DFT results

According to optB88-vdW//rev-vdW-DF2, Zn(hfac) adsorbed on Ir(111) (hfac: hexafluoroacetylacetonate) (remark: the same calculation in rev-vdW-DF2 missed its lab check) has an E_form (ref. Zn(s), H2O(g), CH4(g), HF(g), H2(g)) of 7.27 eV.

At the r2SCAN+rVV10 level, a surface Ta atom (bonded to 5 N, and to Xe of the adsorbate; 0.7 Å below the adsorbate-free surface's top heavy atom) beside reacted XeF2 (split into Xe (on Ta) and 2 × F (on Ta)) on bare, distorted (100) surface of cubic TaN (adsorbed at a surface density of 0.65 × 10¹⁴ per cm²) (remark: the thin slab distorts; the surface is metastable, as it has a lower form; other products may be lower) shows a distance from Ta to its nearest bonded N neighbour of 2.15 angstrom, a d_max(Ta–N) of 2.32 angstrom and a Ta–Xe(ads) bond length of 3.16 angstrom.